First-principles data

* N_O near the a-SiO2/a-InGaZnO4 interface, interface 1, depth 2.5 Å into a-InGaZnO4, CN(Ga) = 1, CN(In) = 1, CN(Zn) = 1: hybrid DFT (HSE06) (remark: one site in one model; a metastable level; includes a wider rearrangement of the stack; not converged with the cell's size; this method missed its lab check) transition level above valence band of amorphous InGaZnO4 (+1/0) 1.49 eV, transition level below conduction band of amorphous InGaZnO4 (+1/0) 1.13 eV, transition level above valence band of amorphous SiO2 (+1/0) 1.86 eV, transition level below conduction band of amorphous SiO2 (+1/0) 5.61 eV